Simulation summary

DD-PBE0 on HSE06 geometries predicts that Si on Al's site in alpha-Al2O3 (R-3c) (charge 0, spin 1/2, about C3 symmetry, nucleus: O with 3 Al at 1.80 to 1.92 Å, 2.32 Å from the atom with the most spin, mean of 3 alike) (remark: this charge is never the stable one) has an isotropic ¹⁷O hyperfine coupling a of -103 MHz, an axial ¹⁷O hyperfine coupling b (A∥ = a + 2b) of -12.5 MHz, a quadrupole coupling eQVzz/h of ¹⁷O of 2.45 MHz and a net spin on the atom (in its Voronoi cell) of 0.089 electrons.

B2GP-PLYP-D3(BJ)//ωB97X-D3(BJ) predicts that the reaction ClOF(g) + e⁻ → ClO⁺(g) + F⁻(g) + e⁻ (remark: not checked against measurements) has a thermochemical threshold energy at 0 K of 8.89 eV.

LAK on r2SCAN geometries gives an O atom (bonded to 3 Ga; 2.70 Å from the defect) at an O vacancy holding one H (charge -1; as H on metal; the missing O was bonded to 3 Ga; nearest metals Ga at 1.1 Å, Ga at 1.6 Å, Ga at 2.5 Å, Ga at 3.1 Å and Ga at 3.4 Å) in Ga$_{2}$O$_{3}$ (amorphous) (remark: such values missed their lab check; a learned potential made the glass; metals trap two of the electrons, and in HSE06 such forms are almost never as stable as charge +1) a quadrupole coupling C_Q of ¹⁷O of 5.39 MHz.

r²SCAN predicts that an O atom (bonded to 4 Zn; 1.93 Å from the defect) at interstitial H (charge +1; as a hydroxyl; nearest metals Zn at 2.5 Å, Zn at 2.5 Å, Zn at 2.6 Å, Zn at 2.6 Å and Zn at 2.6 Å) in amorphous In-Zn-O with In:Zn = 1:3 (remark: such values missed their lab check; a learned potential made the glass; includes a lasting rearrangement of the glass) has a quadrupole coupling C_Q of ¹⁷O of 2.79 MHz and a field-gradient asymmetry η of 0.10.

LAK on r2SCAN geometries gives an O atom (bonded to 2 In, 1 Ga and 1 Zn at 1.92 to 2.26 Å) in amorphous 2:2:1 indium-gallium-zinc oxide (quenched sample no. 7, free of defects) (remark: such values missed their lab check; a learned potential made the glass) a quadrupole coupling C_Q of ¹⁷O of 1.67 MHz.

r²SCAN gives wurtzite AlN co-doped with Mg (16.7% of cation sites) and Ti (16.7% of cation sites) ((0001) film, equibiaxial strain -3%, one SQS realization, cell contents Al$_{32}$Mg$_{8}$Ti$_{8}$N$_{48}$) (remark: the same calculation in HSE06 missed its lab check) a theoretical band gap (counting any defect levels) of 1.71 eV.

r2SCAN-D4/SMD//B3LYP-D4 with no outer waters gives the aqueous conversion of [Ti(C9H6NO)(OH)3(H2O)] (distorted octahedral, singlet, ligand bound by 1 phenolic O and 1 ring N) to [Ti(C9H6NO)(OH)3] (trigonal bipyramidal, singlet, ligand bound by 1 phenolic O and 1 ring N) (balanced by liquid water; ligand, in any protonation state: 8-hydroxyquinolinate) (remark: not checked against measurements) a standard Gibbs energy change at 25 °C of 3.3 kJ/mol.

rev-vdW-DF2 predicts that atomic hydrogen occupying a subsurface interstice of aluminum/nickel-terminated NiAl(110) (H in its lowest-energy position at 2.15–4.3 Å depth, 1.4 atoms nm⁻²) has a vibrational frequency of H in the fixed host (lowest of three modes) of 597 cm⁻¹, a vibrational frequency of H in the fixed host (middle of three modes) of 615 cm⁻¹ and a vibrational frequency of H in the fixed host (highest of three modes) of 1695 cm⁻¹.

r²SCAN gives an H atom (neighbours Zn at 1.71 Å (which has 3 O), Zn at 1.76 Å (3 O); nearest O at 2.90 and 2.98 Å) at an O vacancy holding one H (charge -1; as H on metal; the missing O was bonded to 4 Zn; nearest metals Zn at 1.8 Å, Zn at 1.9 Å, Zn at 2.4 Å, Zn at 2.6 Å and Zn at 3.2 Å) in amorphous In-Zn-O with In:Zn = 1:5 (remark: such values missed their lab check, which had only other elements; a learned potential made the glass; it may ionize in a larger cell; metals trap two of the electrons, and in HSE06 such forms are almost never as stable as charge +1) a quadrupole coupling C_Q of ²H of 0.049 MHz and a field-gradient asymmetry η of 0.50.

rev-vdW-DF2 predicts that the reaction CH3N(CH2)CH3* + O* → CH3N(CH)CH3* + OH* on W(110) has a C-H distance in the transition state (breaking bond) of 1.55 Å, a H-O distance in the transition state (forming bond) of 1.23 Å, a magnitude of the transition state's imaginary frequency (rigid slab) of 1413 cm-1, a net Bader charge on the adsorbate in the transition state of -1.47 e and a zero-point correction to the forward barrier of -0.14 eV.

ωB97X-D3(BJ) gives gaseous SnClBr3⁻ (doublet, anion of: tribromochlorotin) a Hirshfeld charge on the Sn atom of 0.30 e, a Hirshfeld charge on the Cl atom of -0.30 e, a least positive Hirshfeld charge on one Br atom of -0.35 e, a most positive Hirshfeld charge on one Br atom of -0.30 e, a Hirshfeld spin population on the Sn atom of 0.34 and a Hirshfeld spin population on the Cl atom of 0.06.

r2SCAN+rVV10 gives the reaction Ru(tmm)(CO)3 → Ru(tmm)(CO)2* + CO (Ru(tmm)(CO)3 = tricarbonyl(trimethylenemethane)ruthenium) at a full inhibitor layer of butanethiol (bound by BuSH + OH* → C4H9S* + H2O; 2.7 per nm²), less one molecule per cell, on amorphous TiO$_{2}$ surface with an OH density of 4.1 nm⁻² (simulation cell cross-section 1.46 nm²) (remark: not checked against measurements; one patch of a glass that a learned potential made) a reaction energy (from the separated reactants to the adsorbed products) of 0.84 eV and a reaction energy (from the separated reactants to the separated products) of 0.97 eV.

binary-encounter-Bethe (BEB) theory on Hartree-Fock orbitals with an ωB97M-V threshold gives gaseous Si(vinyl)F2 (name: difluoro(vinyl)silicon) (remark: not checked against measurements) a peak total electron-impact ionization cross section of 8.79 Å² and an electron energy at the peak of the ionization cross section of 87 eV.

rev-vdW-DF2 gives an ordered monolayer of the phosphonic acid C6H7O3P (R-PO(OH)2 → RPO3* + H2, R = phenyl) on pristine Ru(0001) (3.17 molecules/nm², 1 per cell) (remark: this kind of calculation missed its lab check; such tilts were far too large) a tilt of the tails from the surface normal of 2 degrees.

RPBE//rev-vdW-DF2 gives the dissociation of adsorbed SiClF$_{2}$ into adsorbed SiF$_{2}$ and Cl on the Co/Si-terminated CoSi$_{2}$(110) surface (remark: not checked against measurements) a reaction energy (each species adsorbed separately) of 0.16 eV.

r²SCAN predicts that an O atom (neighbours Ga at 1.81 Å (which has 3 O), Zn at 1.99 Å (4 O), In at 2.16 Å (6 O); 1.86 Å from the defect) at an O vacancy (charge +1; the missing O was bonded to 2 Ga and 1 Zn; nearest metals Ga at 1.7 Å, Ga at 1.8 Å, Zn at 2.0 Å, In at 3.7 Å and Zn at 3.8 Å) in InGaZnO$_{4}$ (amorphous) (remark: not checked against measurements; a learned potential made the glass; this form is never the stable one in HSE06) has an isotropic ¹⁷O hyperfine coupling of -105 MHz, a principal ¹⁷O hyperfine value (smallest in size) of -88.0 MHz, a principal ¹⁷O hyperfine value (middle in size) of -89.0 MHz and a principal ¹⁷O hyperfine value (largest in size) of -138 MHz.

r2SCAN-D4//ωB97X-D3(BJ) predicts that the gas-phase dissociation Si(iPr)F2 → SiF2 + iPr (remark: not checked against measurements) has a bond dissociation energy at 0 K of 1.57 eV.

LDA gives polar o-HfO$_{2}$ with 6.25% of the cations replaced by Ce (biaxially strained (0%) (111) film, single Hf$_{30}$Ce$_{2}$O$_{64}$ SQS, coherent polarization reversal through the tetragonal structure) (remark: the same calculation in r2SCAN+rVV10 missed its lab check; real films switch at far lower fields) an intrinsic coercive field from the path's steepest slope (forward) of 15.8 MV/cm and an intrinsic coercive field from the path's steepest slope (backward) of 15.9 MV/cm.

r2SCAN+rVV10 gives rutile TiO2 with 1 Ga for Ti and 1 Ta for Ti in 8 formula units (lowest arrangement found, stress-free, space group Cm, the ideal rutile cell's axes a ≤ b) (remark: not checked against measurements; the cell is polar, so this may be a frozen ferroelectric's response; undoped rutile TiO2 comes out much too soft; includes local shifts around the defects) an ionic polarization from formal charges of 6.0 μC/cm².

optB88-vdW//r2SCAN+rVV10 predicts that the reaction N-H* + Ru(EtCp)(NC4H4) → N-Ru(EtCp)* + pyrrole (Ru(EtCp)(NC4H4) = (ethylcyclopentadienyl)(pyrrolyl)ruthenium) at a full inhibitor layer of acetic acid (bound by AcOH + NH2* → C2H3O2* + NH3; 4.3 per nm²), less one molecule per cell, on amorphous Si$_{3}$N$_{4}$ with 4.3×10¹⁴ cm⁻² NH$_{2}$ and 4.3×10¹⁴ cm⁻² NH (simulation cell cross-section 1.16 nm²) (remark: not checked against measurements; its edge-sharing tetrahedra may be unusually reactive; one patch of a glass that a learned potential made; the slab has a lower form) has a transition-state energy (relative to the separated reactants) of 0.80 eV, an activation barrier (from the adsorbed state) of 2.04 eV, a shift of the transition-state energy by the inhibitor (inhibited less uninhibited surface, each at its best site) of 0.75 eV, a reaction energy (from the separated reactants to the adsorbed products) of 0.69 eV and a reaction energy (from the separated reactants to the separated products) of 1.81 eV.

HSE06-D3(BJ)//r2SCAN+rVV10 predicts that the reaction Al(hfac)2* + F* → Al vacancy + AlF(hfac)2(g) at a top Al atom (originally bonded to 5 F) on amorphous AlF3 (1.39 nm² cell) (remark: not checked against measurements; crowded by its periodic images; one site of one small amorphous model) has a desorption energy of the etch product of 3.39 eV.

r2SCAN+rVV10 gives SiH4 adsorbed on fluorinated monoclinic HfO2(001), with 7.6 bridging F per nm² (coverage 0.95 per nm², intact) (remark: one of several forms of this termination; the surface is metastable, as it has a lower form) a net Bader charge on the adsorbate of 0.06 e and a vacuum level shift on adsorption of -0.41 eV.

RPBE + a Boltzmann size-effect model predicts that YPd$_{2}$Si$_{2}$ (#139) (single-crystalline, specularity parameter p = 0, average over crystal orientations) (remark: not checked against measurements; its bulk resistivity comes from a calculation that missed its lab check) has a thin-film resistivity at 295 K (5 nm thick) of 31.2 μΩ cm, a thin-film resistivity at 295 K (10 nm thick) of 24.7 μΩ cm, a thin-film resistivity at 295 K (20 nm thick) of 21.3 μΩ cm and a thin-film resistivity at 295 K (50 nm thick) of 19.3 μΩ cm.

r²SCAN gives Ca-doped tetragonal (P42/nmc) HfO$_{2}$ with Ca on 3.12% of cation sites and compensating vacancies on 1.56% of O sites (film constrained in plane to the (001) net of the polar phase, biaxially strained by 0%, own lowest-energy orientation, alloy modeled by one Hf$_{31}$CaO$_{63}$ SQS) (remark: not checked against measurements; the tetragonal cell has distorted in this method) a shortest edge of the pseudocubic cell of 5.034 Å, a middle edge of the pseudocubic cell of 5.088 Å and a longest edge of the pseudocubic cell of 5.251 Å.

B2GP-PLYP-D3(BJ)//ωB97X-D3(BJ) gives the gas-phase dissociative electron attachment e⁻ + SbOCl2 → SbCl2 + O⁻ (remark: not checked against measurements) a thermochemical threshold energy at 0 K of 1.47 eV.

HSE06 on r2SCAN geometries predicts that an H atom (neighbours Ga at 1.63 Å (which has 3 O), Ga at 1.75 Å (4 O); nearest O at 2.43 and 2.67 Å) at an O vacancy holding one H (charge +1; as H on metal; the missing O was bonded to 3 Ga; nearest metals Ga at 1.8 Å, Ga at 1.8 Å, Ga at 2.2 Å, Ga at 3.5 Å and Ga at 3.9 Å) in amorphous In-Ga oxide (In:Ga = 1:5) (remark: such values missed their lab check, which had only other elements; a learned potential made the glass) has a quadrupole coupling C_Q of ²H of 0.076 MHz and a field-gradient asymmetry η of 0.42.

PBE0-D3(BJ) predicts that the gas-phase reaction PCl2(SMe) → PCl2 + SMe (remark: not checked against measurements) has a bond dissociation enthalpy at 298 K of 254.8 kJ/mol and a reaction entropy at 298 K and 1 bar of 170 J/(mol K).

PBEsol on r2SCAN geometries predicts that Si at the W position (Si$_{\mathrm{W}}$) in tungsten carbide (#187) (remark: not checked against measurements) has a solution energy (against bulk Si and bulk W) of 4.16 eV.

dielectric-dependent range-separated hybrid r2SCAN predicts that chromium atom replacing tungsten next to a missing selenium atom in a free-standing 2H-WSe$_{2}$ monolayer (remark: such values missed their lab check) has a transition level above valence band (-1/-2) of 2.70 eV, a transition level below conduction band (-1/-2) of -0.12 eV and a transition level relative to the vacuum level (-1/-2) of -3.07 eV.

transition-state theory on r2SCAN+rVV10 gives the reaction Si-C + NH3 → Si-NH2 + H-C of one molecule with one Si-C bond in amorphous SiOCN with 11% H (modelled as Si40O40N18C10H14) (at one 1.89 Å bond picked for a low transition state, with the attacked Si bonded to 2 O, 1 N and 1 C, and the leaving C to 2 H and 2 Si at angles of 101°, 111° and 118° to the bond) (remark: not checked against measurements; the glass is a bond-switching model; no tunnelling or back reaction) a log10 of the prefactor in s⁻¹ (including the zero-point term, 25 °C) of 12.4, a log10 of the rate constant in s⁻¹ (once the molecule is beside the bond, 400 °C) of 2.6, a log10 of the rate per bond in s⁻¹ (in equilibrium with the gas at 1 bar, 400 °C) of -3.6, a log10 of the prefactor in s⁻¹ (including the zero-point term, 400 °C) of 12.0, a log10 of the rate constant in s⁻¹ (once the molecule is beside the bond, 900 °C) of 6.4 and a log10 of the rate per bond in s⁻¹ (in equilibrium with the gas at 1 bar, 900 °C) of 0.2.

PBE0-D3(BJ)//ωB97X-D3(BJ) predicts that the gas-phase dissociative ionization e⁻ + Hnacnac → CH3NC(CH3)CHC(CH3)NH + CH3⁺ + 2 e⁻ (parent molecule: N,N'-dimethyl-2,4-pentanediimine (enamine)) has a thermochemical threshold energy at 0 K of 13.12 eV.

harmonic transition-state theory on optB88-vdW//rev-vdW-DF2 predicts that the reaction Mo(N(CH3)2)2* + H* → Mo(N(CH3)2)* + HN(CH3)2* on Mo(111) (remark: the same calculation in rev-vdW-DF2 missed its lab check on barriers; a lower minimum lies just before the saddle) has a log10 of the forward rate constant in s⁻¹ (200 °C, per site at unit coverages) of -1.4, a log10 of the forward rate constant in s⁻¹ (300 °C, per site at unit coverages) of 1.3 and a log10 of the forward rate constant in s⁻¹ (400 °C, per site at unit coverages) of 3.2.